DFT results

crystal & space group & case & functional & remark & result \\
\hline
I loss from Ta(NH)I₂* to give Ta(NH)I* and I* on the N-terminated (10-11) facet of epsilon-TaN & - & - & RPBE//rev-vdW-DF2 & this method puts whole depositions too far uphill & reaction energy with each species adsorbed separately -0.26 eV \\
Al₂Cu & I4/mcm, no. 140 & randomly placed Al atoms on Cu sites, 6.2 per 100 lattice sites, or 19% of the Cu sites & DFT (PBEsol) & - & typical nearest-neighbour Cu–Cu separation 2.45 angstrom; typical dNN(Cu→Al) 2.50 angstrom; typical nearest-neighbour Al–Al separation 2.69 angstrom \\
the gas-phase dissociative ionization e⁻ + Sn(SH) → Sn⁺ + SH + 2 e⁻ & - & - & PBE0-D3(BJ)//ωB97X-D3(BJ) & not checked against measurements & thermodynamic energy threshold E_thr at 0 K 10.17 eV \\
O₃ adsorbate on the clean (110) face of rutile-structured SnO₂ & - & coverage 0.78 per nm², intact & ωB97M-V//r2SCAN+rVV10 & depends on the slab's thickness & adsorption energy E_ads (negative = exothermic) -1.04 eV \\
CF₂ on an isolated monolayer of WSe₂ & - & coverage 0.66 per nm², intact & r2SCAN+rVV10 & - & E_def(surface) 0.00 eV; molecular deformation energy on adsorption 0.00 eV; interaction energy between the deformed adsorbate and the deformed surface -0.19 eV; non-local dispersion part of the adsorption energy -0.12 eV; ΔZPE of adsorption 0.02 eV; maximum harmonic frequency of the adsorbate 1185 cm^-1 \\
bare C54-phase TiSi₂(001) & - & reaction Ru(chd)(CO)3 → Ru(CO)3* + chd* (with further changes of bonds; Ru(chd)(CO)3 = tricarbonyl(1,3-cyclohexadiene)ruthenium), 1.57 nm² cell, gas at 10 Pa & transition-state theory on optB88-vdW//r2SCAN+rVV10 & r2SCAN+rVV10 missed its lab check on sticking probabilities; a lower path may exist; includes a rearrangement of the surface; other bonds change too; the adsorbed molecule has a nearly broken bond; the slab has a lower form & log10(k/s⁻¹) from the adsorbed state at 250 °C 7.6 \\
the aqueous equilibrium [Ru(C3H2O4)(H2O)4]⁺ + C3H2O4²⁻ ⇌ [Ru(C3H2O4)2(H2O)2]⁻ + 2 H2O & - & ligand, in any protonation state: malonate & r2SCAN-D4/SMD//B3LYP-D4 with no outer waters & the same calculation in ωB97M-V/SMD missed its lab check; the method's mean absolute error on like measurements is 8.8 log units & log10 of the complex formation constant at 25 °C 22.7 \\
OH-terminated m-HfO₂(-111) (terminal OH: 2.3 nm⁻², bridging OH: 2.3 nm⁻²) & - & Hf atom (bonded to 4 Br, and to 2 O of the surface) of intact adsorbed HfBr4, coverage 0.76 per nm² & r2SCAN on r2SCAN+rVV10 geometries & at best metastable, as a reacted form is lower; a bond of the surface opens & ground-state Bader charge of Hf 2.38 e; q_Bader(Hf) with the core hole (hole charge included) 2.33 e; adsorbate's uptake of Bader electrons in response to core ionisation (overstates the charge transfer) 0.40 \\